At the r2SCAN, against HSE06's band edges level, Hᵢ in Mg₃P₂ (magnesium phosphide) (P3̄m1) shows a donor energy level below the bottom of the conduction band of 0.84 eV, an ionization energy of the deepest defect level, measured from the nearer band edge of 0.84 eV, a defect acceptor level above the valence band edge of 1.02 eV and an E_f(H_i⁺, EF = E_VBM) of 0.77 eV.
At the r2SCAN level, the (221) surface of OsAl (Pm-3m) shows a workfunction of 4.93 eV.
According to r2SCAN, CuGa₁₄AlO₂₄ (P1) (remark: the magnetic order is undecided) has a magnetization M of 0.05 μB per atom.
At the r2SCAN level, Mg4ZnSe5 (R3m) shows a density ρ of 3.62 g/cm3, an E_hull (compound itself excluded from the hull) of 14 meV atom⁻¹ and a cohesive energy of 3.43 eV per atom.
According to r2SCAN, the (001) surface of NdNiO3 (Pnma) has a workfunction of 5.73 eV.
At the r2SCAN level, SrTi₂Bi₂O (P4/mmm) shows a density ρ of 7.37 g/cm3, an E_hull (compound itself excluded from the hull) of 22 meV atom⁻¹, a cohesive energy of 4.45 eV per atom and a total DOS at the Fermi energy of 0.19 per eV per atom.
In experiments on NbSi2 (P6222), the plasma energy is 2.3 eV (optical). At the r2SCAN level, C40 niobium disilicide shows an electrical resistivity due to phonon scattering at 300 K in the direction of highest conductivity, calculated with r²SCAN of 21.36 μΩ-cm, a resistivity anisotropy ρ_max/ρ_min (r2SCAN) of 1.86, a phonon-limited resistivity at 77 K from the Ziman formula (r2SCAN) of 2.49 μΩ-cm, a temperature coefficient of the phonon-limited resistivity at 300 K in r2SCAN of 0.411 % per K, a τ_Drude (300 K, r2SCAN) of 13.2 fs and an intraband plasma energy at the r2SCAN level of 3.47 eV.
At the r2SCAN+rVV10 level, Zr₃O₂ (P6₃/mmc) (no spin) shows a density ρ of 7.07 g/cm3, a cohesive energy of 6.97 eV per atom and a total DOS at the Fermi energy of 0.233 per eV per atom.